Simulation summary

Q: What does PBE0 give for the (110) surface of ScInN2 in P4/mmm (11.4 Å film) (remark: doubtful: the step to a band edge, which was taken from another method's bands, may not hold here)?
A: The E_vac − E_VBM is 4.52 eV.